With r2SCAN, we obtain for hexagonal BaZn₅ (P6/mmm) a reflectance (450 nm) of 72 %, a reflectance (550 nm) of 67 %, a reflectance (633 nm) of 63 % and a reflectance (650 nm) of 63 %.

Calculations on orthorhombic Sr₂CuF₆ (Cmce) with r2SCAN yield a magnetisation of 0.087 T.